Simulation summary

r2SCAN run on Sc3PdGa2AlGe2 (Amm2) finished: formation energy from the elements = -0.80 eV atom⁻¹
r2SCAN run on Li2BiWO6 (R3) finished: formation energy from the elements = -1.93 eV atom⁻¹
r2SCAN run on Fr4Ag3F10 (I4/mmm) finished: formation energy from the elements = -2.12 eV atom⁻¹
r2SCAN run on TiNbGaC (P-6m2) finished: formation energy from the elements = -0.76 eV atom⁻¹
r²SCAN+U run on Rb2Li2CoO4 (P-1) finished: formation energy from the elements = -1.62 eV atom⁻¹
r²SCAN+rVV10 run on Cs2TlIF2 (P4/mmm) finished: formation energy from the elements = -2.16 eV atom⁻¹
r2SCAN run on YIrPdGe2 (I-4m2) finished: formation energy from the elements = -0.78 eV atom⁻¹
r2SCAN run on TiNi6Zn5 (P2/m) finished: formation energy from the elements = -0.30 eV atom⁻¹
r2SCAN run on Sc2MgRh4In (R-3m) finished: formation energy from the elements = -0.89 eV atom⁻¹
r2SCAN run on ZnGa12Al7 (R-3) finished: formation energy from the elements = 0.12 eV atom⁻¹
r2SCAN run on TiPd3In2 (Cmmm) finished: formation energy from the elements = -0.60 eV atom⁻¹
r2SCAN run on BaAuIn6 (P4/mmm) finished: formation energy from the elements = -0.43 eV atom⁻¹
r2SCAN run on Ba2Ag5Sn3 (Ibam) finished: formation energy from the elements = -0.35 eV atom⁻¹
r2SCAN run on Sc4Pt7Ga6 (Im-3m) finished: formation energy from the elements = -1.09 eV atom⁻¹
r2SCAN run on In2PaTaO8 (Cmmm) finished: formation energy from the elements = -2.79 eV atom⁻¹
r2SCAN run on Ag2PdPt3S8 (P2/m) finished: formation energy from the elements = -0.36 eV atom⁻¹
r2SCAN run on V5Cu4Si4 (I4/m) finished: formation energy from the elements = -0.36 eV atom⁻¹
r²SCAN+rVV10 run on Cs8I5Br3 (R-3m) finished: formation energy from the elements = -1.85 eV atom⁻¹
r2SCAN run on Sc8O3N5 (R-3m) finished: formation energy from the elements = -2.65 eV atom⁻¹
r²SCAN+U run on Mn7(HPO4)4(PO4)2 (P-1) finished: formation energy from the elements = -2.26 eV atom⁻¹
r²SCAN+rVV10 run on C5H3Cl2HgI2N (C2/c) finished: formation energy from the elements = -0.11 eV atom⁻¹
r2SCAN run on Ti3AuCN (P-3m1) finished: formation energy from the elements = -1.16 eV atom⁻¹
r2SCAN run on KMnScS3 (Cmcm) finished: formation energy from the elements = -1.71 eV atom⁻¹
r²SCAN+U run on Cs3LiPu2Cl9 (P-3m1) finished: formation energy from the elements = -2.34 eV atom⁻¹
r2SCAN run on Ti6FeAs2 (P-62m) finished: formation energy from the elements = -0.65 eV atom⁻¹
r²SCAN+rVV10 run on CaPu2Cl8 (C2/m) finished: formation energy from the elements = -2.55 eV atom⁻¹
r2SCAN run on K10SrSi12 (I-43m) finished: formation energy from the elements = -0.07 eV atom⁻¹
r2SCAN run on Cu2RhIn (P4/mmm) finished: formation energy from the elements = -0.19 eV atom⁻¹
r2SCAN run on ScZr3Mo8 (R3m) finished: formation energy from the elements = -0.10 eV atom⁻¹
r2SCAN run on Sc2Zr4C3S3 (C2/c) finished: formation energy from the elements = -1.55 eV atom⁻¹
r2SCAN run on Ni4Rh5 (I4/mmm) finished: formation energy from the elements = 0.03 eV atom⁻¹
r²SCAN+rVV10 run on CuAlBrCl3 (P1) finished: formation energy from the elements = -1.32 eV atom⁻¹